Simulation summary

| compound | symmetry | functional | hole mass (in the ab plane) [m_e] |
|---|---|---|---|
| RaPb2BrF5 | P4/nmm, tetragonal | DFT (r2SCAN) | 1.6 |